DFT results

We ran HSE06 on r2SCAN geometries on a Ga atom (bonded to 4 O; 2.44 Å from the defect) at interstitial H (charge -1; as a hydroxyl; nearest metals Ga at 2.4 Å, Ga at 2.4 Å, Ga at 2.6 Å, Ga at 2.9 Å and Ga at 3.0 Å) in amorphous Ga-Zn oxide (Ga:Zn = 2:1) (remark: such values missed their lab check; a learned potential made the glass; metals trap two of the electrons; includes a lasting rearrangement of the glass) and found that its ⁷¹Ga NMR quadrupolar coupling parameter C_Q is 23.1 MHz.

We ran LAK on r2SCAN geometries on a Ga atom (bonded to 4 O at 1.82 to 1.90 Å) in amorphous In-Ga-O with In:Ga = 1:5 (defect-free, melt-quenched sample 3) (remark: such values missed their lab check; a learned potential made the glass) and found that its ⁷¹Ga NMR quadrupolar coupling parameter C_Q is 10.8 MHz.

When a Ga atom (bonded to 4 O at 1.80 to 1.88 Å) (the lower in coupling of 2 such) in amorphous Ga-Zn-O with Ga:Zn = 1:2 (defect-free, melt-quenched sample 3) is calculated with r2SCAN with semicore states (remark: such values missed their lab check; a learned potential made the glass), the ⁷¹Ga NMR quadrupolar coupling parameter C_Q is -13.9 MHz.

When a Ga atom (bonded to 4 O; to 5 O without the defect; 3.89 Å from the defect) at an O vacancy holding one H (charge +1; as H on metal; the missing O was bonded to 3 Ga; nearest metals Ga at 1.9 Å, Ga at 2.2 Å, Ga at 2.2 Å, Ga at 3.2 Å and Ga at 3.4 Å) in glassy Ga2O3 is calculated with LAK on r2SCAN geometries (remark: such values missed their lab check; a learned potential made the glass), the ⁷¹Ga NMR quadrupolar coupling parameter C_Q is 11.0 MHz.

We ran r2SCAN on a Ga atom (bonded to 4 O; 2.38 Å from the defect) at interstitial H (charge +1; as a hydroxyl; nearest metals Ga at 2.4 Å, Ga at 2.4 Å, Ga at 2.8 Å, Ga at 3.0 Å and Ga at 3.1 Å) in amorphous Ga-Zn oxide (Ga:Zn = 5:1) (remark: such values missed their lab check; a learned potential made the glass; the sign means little, as η is near 1) and found that its ⁷¹Ga NMR quadrupolar coupling parameter C_Q is -12.6 MHz and its EFG asymmetry parameter η is 0.98.

We ran LAK on r2SCAN geometries on a Ga atom (bonded to 4 O at 1.84 to 1.92 Å) in amorphous In-Ga-Zn oxide (In:Ga:Zn = 2:3:1) (defect-free, quenched sample 5) (remark: such values missed their lab check; a learned potential made the glass) and found that its ⁷¹Ga NMR quadrupolar coupling parameter C_Q is -11.7 MHz.

When a Ga atom (bonded to 4 O; 3.47 Å from the defect) at interstitial H (charge -1; as a hydroxyl; nearest metals Ga at 2.4 Å, Zn at 2.4 Å, Ga at 2.5 Å, Ga at 2.5 Å and In at 2.8 Å) in amorphous indium gallium zinc oxide with an atomic ratio of In:Ga:Zn = 1:4:1 is calculated with HSE06 on r2SCAN geometries (remark: such values missed their lab check; a learned potential made the glass; metals trap two of the electrons, and in HSE06 such forms are almost never as stable as charge +1), the ⁷¹Ga NMR quadrupolar coupling parameter C_Q is -19.1 MHz.

We ran HSE06 on r2SCAN geometries on a Ga atom (bonded to 4 O and 1 H; to 5 O without the defect; 1.79 Å from the defect) at an O vacancy holding one H (charge -1; as H on metal; the missing O was bonded to 1 In and 3 Ga; nearest metals Ga at 1.4 Å, Ga at 2.0 Å, Ga at 2.3 Å, In at 3.1 Å and Ga at 3.3 Å) in amorphous In-Ga oxide (In:Ga = 1:2) (remark: such values missed their lab check; a learned potential made the glass; metals trap two of the electrons, and in HSE06 such forms are almost never as stable as charge +1) and found that its ⁷¹Ga NMR quadrupolar coupling parameter C_Q is -13.5 MHz.

We ran r2SCAN on a Ga atom (bonded to 4 O; 3.27 Å from the defect) at interstitial H (charge +1; as a hydroxyl; nearest metals Zn at 2.4 Å, Zn at 2.4 Å, Zn at 2.4 Å, Zn at 2.7 Å and Ga at 2.7 Å) in amorphous Ga-Zn-O with Ga:Zn = 1:1 (remark: such values missed their lab check; a learned potential made the glass) and found that its ⁷¹Ga NMR quadrupolar coupling parameter C_Q is 15.3 MHz and its EFG asymmetry parameter η is 0.17.

We ran LAK on r2SCAN geometries on a Ga atom (bonded to 4 O at 1.81 to 1.88 Å) in amorphous In-Ga oxide (In:Ga = 1:1) (defect-free, quenched sample 5) (remark: such values missed their lab check; a learned potential made the glass; the sign means little, as η is near 1) and found that its ⁷¹Ga NMR quadrupolar coupling parameter C_Q is 13.7 MHz.